Cu3 N3 Ti4 Y2 (C2/c, #15); r2SCAN; computed bandgap: 0.0 eV
Na2 O6 Pt1 Se2 (C2/m, #12); r2SCAN; distance to the convex hull: 34 meV per atom; cohesive energy per atom: 3.86 eV atom⁻¹; ρ_calc: 4.73 g/cm³; energy of formation including the spin-orbit interaction: -1.139 eV atom⁻¹
La2 Rh1 Ru3 Si4 (P-4m2, #115); r2SCAN; C_abs/V of a small sphere in water (400–700 nm): 17 μm²/μm³; C_abs/V of a small sphere in water (700–1350 nm): 7.4 μm²/μm³
Mn2 Na14 O9 (P-3, #147); r2SCAN+U shifted to the HSE06 gap; refractive index in the long-wavelength limit: 1.70; high-frequency dielectric constant: 2.89; refractive index n (λ = 589 nm): 1.84; long-wavelength birefringence: 0.003; double refraction for 589 nm light: 0.004; direct absorption onset at α = 1 μm⁻¹: 2.00 eV
Ga2 Se2 Te1 (Cc, #9); r2SCAN+rVV10; number of electrons in occupied 4s states per Ga atom: 1.1; DOS-weighted average of E − E_VBM over occupied Ga 4s states: -7.75 eV; number of electrons in occupied 4p states per Ga atom: 1.8; number of electrons in occupied 5s states per Te atom: 1.7; DOS-weighted average of E − E_VBM over occupied Te 5s states: -10.88 eV; number of electrons in occupied 5p states per Te atom: 4.3
C6H5O2N (P-1, #2); r2SCAN+rVV10 shifted to the HSE06 gap; n (λ = 589 nm, E at 44° to b): 1.50; n(589 nm) at 24° from the a axis: 1.95; refractive index (589 nm, 45° from c): 1.99
Au1 Pd1 Zr2 (P4/mmm, #123); r2SCAN; ⟨V_Bader⟩(Zr): 15.0 Å3; ⟨V_Bader⟩(Pd): 21.3 Å3; ⟨V_Bader⟩(Au): 24.1 Å3
LiPbMoF6 (P-31c); r2SCAN+U; electron effective mass m*: 1.10 m_e